non-crystalline SiO2 carrying 4.1 OH per nm² of surface, O atom (in C2H7O2Si; bonded to H and Si; donating an H bond to O) of the adsorbed product of the step O-SiMe(OMe)2* + H2O → O-SiMe(OH)(OMe)* + MeOH (earlier: SiMe(OMe)3 binds at O-H and loses OMe as MeOH), surface coverage 0.69 nm⁻²
functional: PBEsol ΔSCF on r2SCAN+rVV10 geometries
remark: not checked against measurements; one small patch, and a learned potential made the glass; the surface is metastable, as it has a lower form; the product may have lower forms
O 1s binding energy shift relative to O bonded to 2 H in gas-phase H2O: -2.01 eV

In-Ga-Zn oxide (amorphous, 2:1:3 metal atomic ratio), O atom (neighbours Ga at 1.84 Å (which has 4 O), Ga at 1.86 Å (5 O), Zn at 1.92 Å (3 O); 2.78 Å from the defect) at interstitial H (charge -1; as H on metal; nearest metals Zn at 1.6 Å, Zn at 1.7 Å, Ga at 2.5 Å, Zn at 2.5 Å and Ga at 3.0 Å)
functional: r2SCAN ΔSCF
remark: not checked against measurements; a learned potential made the glass; usually not the lowest form at this charge; without the cell's charged background, about 0.2 eV higher per unit of positive charge
O 1s XPS binding energy shift vs. the mean over O atoms in the defect-free film: 0.22 eV

bare (0001)-oriented slab of hexagonal La2O3, surface O atom (bonded to 4 La; 0.7 Å below the adsorbate-free surface's top heavy atom) beside intact adsorbed aniline, surface coverage 0.83 nm⁻²
functional: HSE06 ΔSCF on r2SCAN+rVV10 geometries
remark: its lab check passed, but had no case like this; the substrate's O line converged slowly; a little less sure, as it converged slowly
O 1s binding energy shift relative to the substrate peak: -0.16 eV

H/Ru(0001) (1 ML, fcc hollow), O atom (bonded to S, and to Ru of the surface) of intact adsorbed SO2, surface coverage 0.99 nm⁻²
functional: r2SCAN ΔSCF on r2SCAN+rVV10 geometries
remark: not checked against measurements; a bond of the surface opens
ΔBE(O 1s) vs. O bonded to S in SO2(g) (adsorbate-free surface work function Φ added): -4.65 eV
O 1s BE shift, initial-state part (adsorbate-free surface WF added, reference: O bonded to S in gas-phase SO2): -0.79 eV
O 1s BE shift due to final-state effects, referenced to O bound to S in SO2 vapor (WF of the adsorbate-free surface added to the BE): -3.86 eV

clean (110) surface of In0.5Ga0.5As, O atom (bonded to H and O) of intact adsorbed H2O2, surface coverage 0.69 nm⁻²
functional: HSE06 ΔSCF on r2SCAN+rVV10 geometries
remark: not checked against measurements; the alloy is an ordered stand-in; at best metastable, as a reacted form is lower; less sure, as electrons probably drifted into a level that the hole pulls down
shift in oxygen 1s binding energy from that of oxygen bonded to hydrogen and oxygen in H2O2 vapor: -2.84 eV

amorphous HfO2 on amorphous In3GaZn2O8, O atom (bonded to 1 H at 0.99 Å, 1 Zn at 2.17 Å, 1 In at 2.18 Å and 1 Hf at 2.28 Å; bonded to the added H; 0.5 Å into the amorphous In3GaZn2O8 from the interface) at an O vacancy with added 2 H (charge +2; 0.4 Å into the amorphous In3GaZn2O8 from the interface) in a stack
functional: HSE06 ΔSCF
remark: atoms' shifts narrowly missed their lab check; one small model of the interface
ΔEB(O 1s) relative to the same atom in the defect-free system: 2.39 eV

In-Ga-Zn oxide (amorphous, 1:2:1 metal atomic ratio), O atom (neighbours Ga at 1.94 Å (which has 5 O), Zn at 2.09 Å (4 O), In at 2.23 Å (6 O), In at 2.38 Å (6 O)), quenched structure 7, no defects
functional: HSE06 ΔSCF on r2SCAN geometries
remark: not checked against measurements; a learned potential made the glass
O 1s XPS binding energy shift vs. the mean over O atoms in the defect-free film: -0.74 eV

amorphous Al2O3 on amorphous In3GaZn2O8, O atom (bonded to 1 Al at 1.80 Å, 1 Ga at 1.87 Å and 1 In at 2.20 Å; 0.2 Å into the amorphous Al2O3 from the interface) in a stack
functional: r2SCAN ΔSCF on HSE06 geometries
remark: atoms' shifts narrowly missed their lab check; one small model of the interface
O 1s core-level shift with respect to the mean binding energy in the a-Al2O3 interior: -0.17 eV

amorphous InGaZnO4 (cooled at 3 K/ps), O atom (neighbours Zn at 1.96 Å (which has 4 O), In at 2.10 Å (6 O), Zn at 2.14 Å (4 O), In at 2.20 Å (5 O)), defect-free, quenched sample 6
functional: HSE06 ΔSCF on r2SCAN geometries
remark: not checked against measurements; a learned potential made the glass
O 1s XPS binding energy shift vs. the mean over O atoms in the defect-free film: -0.59 eV

monoclinic HfO2, Al_Hf–W_Hf complex, charge +1, atom: O with 1 W at 1.90 Å, 2 Hf at 2.14 to 2.20 Å and 1 O at 2.42 Å, 1.9 Å from the defect
functional: PBEsol ΔSCF on r2SCAN geometries
remark: such values missed their lab check
O 1s binding energy shift with respect to the corresponding site in the pristine bulk: 0.33 eV
O 1s core-level binding energy shift relative to the average over O sites in the perfect crystal: 0.57 eV

In-Ga-Zn oxide (amorphous, 5:1:3 metal atomic ratio), O atom (neighbours Ga at 1.89 Å (which has 4 O), Zn at 1.92 Å (4 O), Zn at 2.04 Å (4 O); 3.27 Å from the defect) at interstitial H (charge -1; as H on metal; nearest metals In at 1.8 Å, In at 1.9 Å, Zn at 2.7 Å, Zn at 3.4 Å and In at 3.4 Å)
functional: HSE06 ΔSCF on r2SCAN geometries
remark: not checked against measurements; a learned potential made the glass; usually not the lowest form at this charge; includes a lasting rearrangement of the glass; without the cell's charged background, about 0.2 eV higher per unit of positive charge
O 1s XPS binding energy shift vs. the mean over O atoms in the defect-free film: 0.08 eV

Ge(100)-(2×1), with one OH and one H on each dimer, and every OH on the same side of the row, O atom (in C5H2F6O2; bonded to H and C; accepting an H bond from O, donating an H bond to O) of reacted hexafluoroacetylacetone (enol) (turned into C5H3F6O3 (with OH from the slab, on Ge)), coverage 0.78 per nm²
functional: PBEsol ΔSCF on r2SCAN+rVV10 geometries
remark: not checked against measurements; other products may be lower
O 1s BE shift vs. O bound to H and C in Hhfac vapor: -2.13 eV

Si(001)–SiO2 interface, O atom (bonded to 2 Si at 1.61 to 1.65 Å with an angle of 153°; 3.5 Å from the defect's centre; 0.4 Å into the amorphous SiO2 from the interface) at a Si dangling bond (backed by three Si) (charge 0; spin moment 1 μB; 0.8 Å into the Si from the interface) in a stack
functional: PBEsol ΔSCF on HSE06 geometries
remark: atoms' shifts narrowly missed their lab check; one small model of the interface; the mean of any spin-split line
ΔEB(O 1s) relative to the same atom in the defect-free system: -0.01 eV

hydroxylated m-ZrO2(-111) slab with 4.5 bridge-bonded OH per nm² of surface, O atom (bonded to H and C; donating an H bond to O) of intact adsorbed EtCOOH, surface coverage 0.75 nm⁻²
functional: PBEsol ΔSCF on r2SCAN+rVV10 geometries
remark: not checked against measurements; at best metastable, as a reacted form is lower; a bond of the surface opens
core-level O 1s binding-energy shift (relative to O bonded to H and C in gaseous EtCOOH): -2.52 eV

β-Ga2O3, In_Ga–Li_Ga complex, charge -2, on the Ga site with 6 O at 1.94 to 2.07 Å, atom: O with 2 Ga at 1.81 to 1.97 Å, 1 Li at 2.10 Å and 1 In at 2.13 Å, 2.1 Å from the defect
functional: HSE06 ΔSCF on r2SCAN geometries
remark: such values missed their lab check
O 1s binding energy shift with respect to the corresponding site in the pristine bulk: -1.40 eV
O 1s core-level binding energy shift relative to the average over O sites in the perfect crystal: -1.30 eV

bilayer of a-SiO2 on top of a-InGaZnO4, O atom (bonded to 3 Si at 1.74 to 1.77 Å; 4.5 Å from the defect's centre; 5.7 Å into the amorphous SiO2 from the interface) at an O vacancy (charge +2; 3.2 Å into the amorphous SiO2 from the interface) in a stack
functional: HSE06 ΔSCF
remark: atoms' shifts narrowly missed their lab check; one small model of the interface; includes a wider rearrangement of the stack; atoms move off their sites; not converged with the cell's size
ΔEB(O 1s) relative to the same atom in the defect-free system: 3.25 eV

(001)-oriented monoclinic HfO2 on amorphous SiO2, O atom (bonded to 2 Hf at 1.92 to 1.97 Å with an angle of 109°; 3.2 Å from the defect's centre; 0.3 Å into the monoclinic HfO2 from the interface) at an O vacancy (charge -2; 3.5 Å into the monoclinic HfO2 from the interface) in a stack
functional: r2SCAN ΔSCF on HSE06 geometries
remark: atoms' shifts narrowly missed their lab check; one small model of the interface
ΔEB(O 1s) relative to the same atom in the defect-free system: -1.32 eV

amorphous Ga-Zn-O with Ga:Zn = 1:5, O atom (of a hydroxyl; neighbours Zn at 1.95 Å (which has 4 O), Zn at 2.03 Å (4 O); H at 0.967 Å; 0.97 Å from the defect) at interstitial H (charge -1; as a hydroxyl; nearest metals Zn at 2.5 Å, Zn at 2.5 Å, Zn at 3.3 Å, Zn at 3.4 Å and Zn at 3.6 Å)
functional: LAK ΔSCF on r2SCAN geometries
remark: a learned potential made the glass; it may ionize in a larger cell; metals trap two of the electrons, and in HSE06 such forms are almost never as stable as charge +1; without the cell's charged background, about 0.2 eV higher per unit of positive charge
O 1s XPS binding energy shift vs. the mean over O atoms in the defect-free film: 0.76 eV

heterostructure of SiO2 on 4H-SiC with (11-20) substrate orientation, O atom (bonded to 2 Si at 1.64 to 1.65 Å with an angle of 144°; 2.4 Å from the defect's centre; 3.9 Å into the amorphous SiO2 from the interface) at an O vacancy (charge 0; 3.9 Å into the amorphous SiO2 from the interface) in a stack
functional: PBEsol ΔSCF on HSE06 geometries
remark: atoms' shifts narrowly missed their lab check; one small model of the interface
ΔEB(O 1s) relative to the same atom in the defect-free system: -0.28 eV
initial-state component of the O 1s CLS vs. the same atom in the defect-free cell: -0.04 eV
O 1s chemical shift due to final-state effects, relative to the same atom in the defect-free system: -0.24 eV

clean (111) surface of Cu2O, O atom (in C4H10AlO; bonded to C and Al) of reacted AlMe2(OiPr) (split into C4H10AlO (on Cu and O) and CH3 (on O)), surface coverage 0.81 nm⁻²
functional: HSE06 ΔSCF on r2SCAN+rVV10 geometries
remark: not checked against measurements; another termination may be more stable; the surface is metastable, as it has a lower form; includes a rearrangement of the slab; other products may be lower
O 1s XPS chemical shift vs. the O atom bonded to C and Al in gas-phase dimethylaluminium isopropoxide (DMAI): -0.64 eV

amorphous In-Ga oxide (In:Ga = 1:1), O atom (neighbours Ga at 1.87 Å (which has 5 O), Ga at 2.11 Å (3 O), In at 2.23 Å (6 O), In at 2.30 Å (5 O); 2.84 Å from the defect) at an O vacancy holding one H (charge -1; as H on metal; the missing O was bonded to 3 In and 1 Ga; nearest metals Ga at 1.9 Å, In at 2.4 Å, In at 2.6 Å, In at 2.7 Å and In at 3.1 Å)
functional: LAK ΔSCF on r2SCAN geometries
remark: not checked against measurements; a learned potential made the glass; it may ionize in a larger cell; metals trap two of the electrons, and in HSE06 such forms are almost never as stable as charge +1; includes a lasting rearrangement of the glass; without the cell's charged background, about 0.2 eV higher per unit of positive charge
O 1s XPS binding energy shift vs. the mean over O atoms in the defect-free film: 0.31 eV

2H-MoS2, O_S–W_Mo complex, 2H polytype, at the measured lattice, charge 0, atom: O with 1 W at 2.05 Å and 2 Mo at 2.08 Å, part of the defect
functional: PBEsol ΔSCF on r2SCAN geometries
remark: such values missed their lab check
ΔEB(O 1s) relative to O_S (q = 0): 0.11 eV

amorphous In-Ga-O with In:Ga = 1:2, O atom (neighbours Ga at 1.81 Å (which has 4 O), Ga at 1.83 Å (4 O), Ga at 2.04 Å (4 O); 2.42 Å from the defect) at an O vacancy holding two H (charge 0; as two H on metals; the missing O was bonded to 1 In and 2 Ga; nearest metals Ga at 2.0 Å, Ga at 2.2 Å, In at 2.3 Å, Ga at 2.8 Å and Ga at 3.5 Å)
functional: HSE06 ΔSCF on r2SCAN geometries
remark: not checked against measurements; a learned potential made the glass
O 1s XPS binding energy shift vs. the mean over O atoms in the defect-free film: 0.06 eV

Al0.25Ga0.75N with SiO2 films on its polar faces, O atom (bonded to 1 Si at 1.60 Å and 1 Ga at 1.81 Å with an angle of 120°; 3.1 Å from the defect's centre; 0.9 Å into the amorphous SiO2 from the interface at the metal face (0001) of Al0.25Ga0.75N) at a Ga dangling bond (backed by three N) (charge 0; spin moment 1 μB; 0.5 Å into the Al0.25Ga0.75N from the interface at the metal face (0001) of Al0.25Ga0.75N) in a stack
functional: HSE06 ΔSCF
remark: atoms' shifts narrowly missed their lab check; one small model of the interface; the mean of any spin-split line
ΔBE(O 1s) vs. the interior mean of defect-free amorphous SiO2: -1.64 eV

Al2O3 film on the GaN(0001) substrate, O atom (bonded to 1 H at 0.97 Å and 2 Al at 1.81 to 1.89 Å; bonded to the added H; 3.1 Å into the amorphous Al2O3 from the interface at the Ga face (0001) of GaN) at an O vacancy with added H (charge +3; 2.7 Å into the amorphous Al2O3 from the interface at the Ga face (0001) of GaN) in a stack
functional: r2SCAN ΔSCF on HSE06 geometries
remark: atoms' shifts narrowly missed their lab check; one small model of the interface; the glass has partly ordered; includes a wider rearrangement of the stack; atoms move off their sites; the passivant doesn't stay bonded at the defect
ΔBE(O 1s) vs. the interior mean of defect-free amorphous Al2O3: 3.26 eV

bare GaAs(110), O atom (bonded to O, and to 2 Ga of the surface) of intact adsorbed O3, coverage 0.74 per nm²
functional: HSE06 ΔSCF on r2SCAN+rVV10 geometries
remark: not checked against measurements; at best metastable, as a reacted form is lower; a bond of the surface opens; less sure, as electrons probably drifted into a level that the hole pulls down
BE(O 1s) − BE(O 1s, O bonded to O in O3 gas): -4.93 eV

amorphous HfO2 on monolayer WSe2, O atom (bonded to 2 Hf at 1.96 to 2.00 Å with an angle of 107°; 3.9 Å from the defect's centre; 0.8 Å into the amorphous HfO2 from the interface) at a Se vacancy with added 2 H (charge 0; 2.0 Å into the monolayer WSe2 from the interface) in a stack
functional: HSE06 ΔSCF on HSE06+D3(BJ) geometries
remark: atoms' shifts narrowly missed their lab check; one small model of the interface
ΔBE(O 1s) vs. the interior mean of defect-free amorphous HfO2: -0.66 eV

In-Ga-Zn oxide (amorphous, 1:4:1 metal atomic ratio), O atom (of a hydroxyl; neighbours Ga at 2.08 Å (which has 6 O), In at 2.11 Å (5 O), In at 2.46 Å (5 O); H at 0.969 Å; 0.97 Å from the defect) at interstitial H (charge -1; as a hydroxyl; nearest metals In at 2.4 Å, Ga at 2.5 Å, Ga at 2.7 Å, In at 2.8 Å and In at 2.8 Å)
functional: HSE06 ΔSCF on r2SCAN geometries
remark: a learned potential made the glass; metals trap two of the electrons, and in HSE06 such forms are almost never as stable as charge +1; includes a lasting rearrangement of the glass; without the cell's charged background, about 0.2 eV higher per unit of positive charge
O 1s XPS binding energy shift vs. the mean over O atoms in the defect-free film: 0.90 eV

amorphous Ga-Zn-O with Ga:Zn = 5:1, O atom (neighbours Ga at 1.82 Å (which has 4 O), Ga at 1.91 Å (5 O), Ga at 1.95 Å (5 O); 3.56 Å from the defect) at an O vacancy holding one H (charge -1; as H on metal; the missing O was bonded to 3 Ga; nearest metals Ga at 1.8 Å, Ga at 1.8 Å, Ga at 2.5 Å, Ga at 3.4 Å and Ga at 3.7 Å)
functional: HSE06 ΔSCF on r2SCAN geometries
remark: not checked against measurements; a learned potential made the glass; metals trap two of the electrons; without the cell's charged background, about 0.2 eV higher per unit of positive charge
O 1s XPS binding energy shift vs. the mean over O atoms in the defect-free film: -0.28 eV

bilayer of a-Hf0.5Zr0.5O2 on top of a-SiO2, O atom (bonded to 1 H at 0.96 Å, 1 Si at 1.68 Å and 1 Hf at 2.24 Å; bonded to the added H; 1.6 Å into the amorphous SiO2 from the interface) at interstitial H (charge +1; 2.0 Å into the amorphous SiO2 from the interface) in a stack
functional: PBEsol ΔSCF on HSE06 geometries
remark: atoms' shifts narrowly missed their lab check; one small model of the interface; includes this model's interface dipole; not converged with the cell's size
ΔBE(O 1s) vs. the interior mean of defect-free amorphous Hf0.5Zr0.5O2: 3.56 eV
O 1s core-level shift in the initial-state approximation, relative to the average for atoms inside the amorphous Hf0.5Zr0.5O2 in the absence of the defect: 1.83 eV

amorphous In-Ga-O with In:Ga = 2:1, O atom (of a hydroxyl; neighbours In at 2.09 Å (which has 6 O), In at 2.32 Å (6 O), In at 2.39 Å (7 O); H at 0.986 Å; 0.99 Å from the defect) at interstitial H (charge -1; as a hydroxyl; nearest metals In at 2.1 Å, In at 2.4 Å, In at 2.4 Å, In at 2.7 Å and In at 2.8 Å)
functional: HSE06 ΔSCF on r2SCAN geometries
remark: a learned potential made the glass; the structure isn't a minimum in HSE06; it may ionize in a larger cell; metals trap two of the electrons, and in HSE06 such forms are almost never as stable as charge +1; without the cell's charged background, about 0.2 eV higher per unit of positive charge
O 1s XPS binding energy shift vs. the mean over O atoms in the defect-free film: 0.89 eV

amorphous In-Zn-O with In:Zn = 1:5, O atom (neighbours Zn at 1.89 Å (which has 4 O), Zn at 1.94 Å (4 O), Zn at 1.96 Å (3 O), Zn at 2.04 Å (5 O); 2.79 Å from the defect) at interstitial H (charge -1; as H on metal; nearest metals Zn at 1.7 Å, Zn at 1.7 Å, Zn at 2.9 Å, Zn at 3.1 Å and Zn at 3.2 Å)
functional: HSE06 ΔSCF on r2SCAN geometries
remark: not checked against measurements; a learned potential made the glass; usually not the lowest form at this charge; without the cell's charged background, about 0.2 eV higher per unit of positive charge
O 1s XPS binding energy shift vs. the mean over O atoms in the defect-free film: -0.31 eV